1. Si0.5Ge0.5(100)-(2×1):H, one H per dimer atom, with an Cl areal density of 3.3 nm⁻² replacing H, recoil ejection of Cl from the surface, outermost Cl atom with 1 Cl-Si bond to the surface, 5.075 eV recoil along the outward surface normal, 1.22 nm² cell, 0 K, single trajectory: r²SCAN molecular dynamics normal component of the Cl kinetic energy after 10.13 fs 4.16 eV, normal component of the Cl kinetic energy after 22.36 fs 2.84 eV, normal component of the Cl kinetic energy after 35.56 fs 1.86 eV, normal component of the Cl kinetic energy after 53.16 fs 1.07 eV, normal component of the Cl kinetic energy after 77.36 fs 0.68 eV